Calculated properties

[dielectric-dependent PBE0] amorphous SiO2 on monolayer WS2 (remark: a learned potential made the glass; this method failed its lab check): calculated electronic band gap of the insulating layer = 9.830 eV
[r2SCAN+rVV10 with HSE06 band edges] interface between Ir(111) and LaInO₃(100) (orthorhombic perovskite structure): n-type Schottky barrier height = 1.86 eV
[DFT-r2SCAN] film of Ni₂Si on Si(001), with Pd segregated at the interface: energy per unit interface area = 0.88 J/m^2
[r2SCAN+rVV10] SnO₂(100) [P4₂/mnm]/Rb₂Se₃(110) [Cmc2₁]: ideal work of separation = 0.55 J/m^2, d_min (film–substrate) = 2.66 Å, dipole potential step across the interface = 2.22 eV
[r2SCAN+rVV10 with HSE06 band edges] CuTe(001) [Pmmn] on a GeSe(100) [Pnma] substrate (remark: this method failed a lab check: a barrier's change between two metals on one substrate): n-type Schottky barrier height = 0.93 eV, p-type Schottky barrier height = 0.40 eV
[r2SCAN+rVV10] interface between Bi(0001) and W-terminated WC(0001) (tungsten carbide structure): ideal work of separation = 1.46 J/m^2, contact angle (CA) = 0 degrees, equilibrium interface separation d_eq = 2.64 Å
[r2SCAN+rVV10 with HSE06 band edges] interface between Hf(0001) and SrO(001) (rock salt structure): n-type Schottky barrier height = 0.56 eV
[DFT-r2SCAN] Zr3Hf on amorphous SiO2 (remark: a learned potential made the glass): eWF = 3.762 eV, workfunction of the detached gate metal = 3.406 eV, work of separation W_sep without relaxation = 3.387 J/m^2
[r2SCAN+rVV10 with HSE06 band edges] Fd-3m MgCu2(100) on Pnma GeSe(001) (remark: this method failed a lab check: a barrier's change between two metals on one substrate): n-type Schottky barrier height = 0.66 eV, p-type Schottky barrier height = 0.68 eV
[r2SCAN+rVV10] TiTe₂(0001) [P3̄m1]/Ba₃SiO₅(112) [I4/mcm]: d_min (film–substrate) = 3.37 Å, dipole potential step across the interface = 2.43 eV
[r2SCAN with HSE06 band edges] film of Ru₂B₃ on Ga₂AsP(110) (remark: this method failed its lab check): n-type Schottky barrier height = 0.83 eV, p-type Schottky barrier height = 0.98 eV
[r2SCAN+rVV10] Sc₂C(0001) [P3̄m1]/GeO₂(101̄0) [P3₁21] (remark: this method failed a lab check: work of separation): ideal work of separation = 4.19 J/m^2
[DFT-r2SCAN] Hf₃Ag on a-ZrO₂ (remark: a learned potential made the glass): workfunction of the detached gate metal = 3.629 eV, work of separation W_sep without relaxation = 4.027 J/m^2
[r2SCAN+rVV10] Cu₃Al(100) [Pmmn]/Lu(0001) [P6₃/mmc]: ideal work of separation = 3.21 J/m^2, d_min (film–substrate) = 2.66 Å, work function of the film minus that of the substrate = 1.33 eV
[r2SCAN+rVV10 with HSE06 band edges] Pt(111) contact to 1L arsenene (remark: this method failed a lab check: a barrier's change between two contacts, against spectra): n-type Schottky barrier height = 0.907 eV, p-type Schottky barrier height = 1.198 eV
[r2SCAN with HSE06 band edges] Nb on 4H-SiC(0001) (remark: this method failed its lab check): n-type Schottky barrier height = 0.80 eV, p-type Schottky barrier height = 2.34 eV